First-principles data

At the r²SCAN level, the (011) surface of SrMg2O3 in Immm shows a surface energy per unit area of 1.24 J/m^2. At the HSE06 level, Sn<sub>3</sub>WO<sub>6</sub> in C2/c shows a calculated smallest valence-to-conduction band separation at the same k-point of 2.88 eV. At the r2SCAN, from the Fermi surface level, AuHg<sub>3</sub> in Pm-3m shows a ⟨ω<sub>p</sub>⟩ of 7.89 eV. At the r2SCAN+rVV10 level, a (130)-oriented CsTmCoS<sub>3</sub> surface in Cmcm shows a surface energy per unit area of 0.55 J/m^2. According to r²SCAN, LiAuSn in P6<sub>3</sub>/mmc has a shear modulus μ of 18 GPa and a tensile modulus of 49 GPa. According to r²SCAN, B1 LuTe has a reflectivity difference ΔR between polarisations at λ = 633 nm of 0 points. At the r²SCAN level, a (210)-oriented Hf<sub>2</sub>GeN<sub>4</sub> surface in Fd-3m shows a surface energy per unit area of 1.67 J/m^2. At the PBEsol level, Li<sub>2</sub>In<sub>3</sub>Ge<sub>3</sub> in P-3m1 shows a heat of formation of -0.15 eV atom⁻¹. At the r2SCANh level, Ti<sub>2</sub>PoO<sub>6</sub> in C2/m (remark: without LO-TO splitting) shows a highest optical phonon frequency at Γ of 753 cm^-1. According to r²SCAN, a (11-21)-oriented BaAg<sub>4</sub>Al surface in P-6m2 has a surface energy per unit area of 0.72 J/m^2. At the HSE06 level, BaGa<sub>2</sub>SnO<sub>6</sub> in C2/m shows a calculated smallest valence-to-conduction band separation at the same k-point of 5.03 eV, a mass density of 5.48 g/cc and a decomposition energy ΔE<sub>d</sub> (compound minus competing phases) of 61 meV per atom. According to r²SCAN, Mg<sub>4</sub>Al<sub>2</sub>Te<sub>7</sub> in C2 has a B<sub>0</sub> of 31 GPa. At the r²SCAN level, Pb<sub>5</sub>Bi<sub>4</sub>SnGeTe<sub>13</sub> in P1 shows a net magnetization of 0.00 μB/atom. According to r²SCAN, Ir<sub>4</sub>Pd<sub>4</sub>Ge in I4/mmm has a V/N of 14.5 A^3/atom. At the r2SCAN with independent particles and HSE06's gap, at long wavelengths level, YSiBr<sub>5</sub> in P2<sub>1</sub>/m shows a static birefringence Δn (IPA) of 0.110 and a long-wavelength refractive index (IPA) of 1.84. According to r²SCAN, a (0001)-oriented ordered Sn<sub>0.5</sub>Ge<sub>0.5</sub>Te surface in R-3m has a surface energy per unit area of 0.04 J/m^2. According to DD-r2SCANH with spin-orbit coupling, ZrSn<sub>3</sub>O<sub>8</sub> in P2 has a calculated energy band gap of 5.22 eV. At the r²SCAN level, Ta3B2 in Cmmm shows a heat of formation of -0.71 eV atom⁻¹. At the r²SCAN level, In<sub>2</sub>GeTe<sub>3</sub> in Imm2 shows a heat of formation of -0.25 eV atom⁻¹. According to HSE06, AlIr<sub>5</sub>V<sub>6</sub>O<sub>24</sub> in Imm2 has a calculated energy band gap of 2.03 eV. According to r2SCAN+rVV10, a (110)-oriented Re2SeS3 surface in Imm2, no. 44 has an ionization energy of 5.06 eV. According to PBEsol, Al<sub>4</sub>Si<sub>3</sub>O<sub>12</sub> in I-42d (compare: mixture) has a V<sub>PBEsol</sub> of 9.41 A^3/atom and a PBEsol formation energy of -2.968 eV atom⁻¹. At the r2SCAN, Reuss's bound at 300 K level, TiTa3Al3 in P-6m2 shows a bulk modulus (Reuss bound) at 300 K calculated with r²SCAN of 160.6 GPa. At the r2SCANh level, Mg<sub>2</sub>Ti<sub>3</sub>O<sub>8</sub> in C2/m shows a static k value of 50.7. At the r²SCAN level, GaAl<sub>2</sub>C in R-3m shows a net magnetization of 0.00 μB/atom. At the r2SCAN, harmonic level, Ti<sub>2</sub>Ir<sub>4</sub>BeZn in R-3m (element: Zn) shows a 1D u<sub>rms</sub>(Zn) at 298 K (r2SCAN) of 0.064 Å. According to r²SCAN, HfN in P6<sub>3</sub>/mmc has an optical transmission window width above the lowest-energy plasmon of 0.00 eV, a photon-energy span of the hyperbolic band of 0.00 eV, a CIE 1976 a,b chroma of 10, a L* of 92, a redness (a*) of -2 and a colour coordinate b* of 10. According to r2SCAN+rVV10, Tl2SrTiSe4 in P21212, No. 18 has a pressure derivative of the average refractive index (dn/dP) of 54.16 10⁻³ per GPa, a maximum stress-optic coefficient of 41.84 per TPa, a max. AOFM for longitudinal acoustic waves of 156.11 10⁻¹⁵ s³/kg and a largest Brillouin scattering figure of merit n⁷p²/ρv of 2207 10⁻⁹ m² s/kg. At the r²SCAN level, Ti<sub>2</sub>Ta<sub>2</sub>O<sub>9</sub> in Cmcm shows a V/N of 12.9 A^3/atom. According to r²SCAN, a (100)-oriented LaLuO<sub>3</sub> surface in Pnma has a surface energy per unit area of 1.18 J/m^2. At the r2SCAN with the coupling to phonons level, ScGeTe in P4/nmm shows an electronic specific heat coefficient γ calculated with r2SCAN of 5.71 mJ/(mol K²). According to a fit to the RPA's screening (on r2SCAN's bands), sinoite (Si<sub>2</sub>ON<sub>2</sub>) has a screening parameter μ of 1.39 Å⁻¹.